Calculated properties

amorphous indium gallium zinc oxide with an atomic ratio of In:Ga:Zn = 1:3:2, O atom (bonded to 3 Ga; to 1 In and 2 Ga without the defect; 3.34 Å from the defect) at an O vacancy (charge 0; the missing O was bonded to 3 In and 1 Ga; nearest metals Ga at 1.7 Å, In at 2.2 Å, In at 2.5 Å, In at 2.6 Å and Zn at 3.1 Å)
functional: HSE06 on r2SCAN geometries
remark: such values missed their lab check; a learned potential made the glass
quadrupole coupling C_Q of ¹⁷O: -3.35 MHz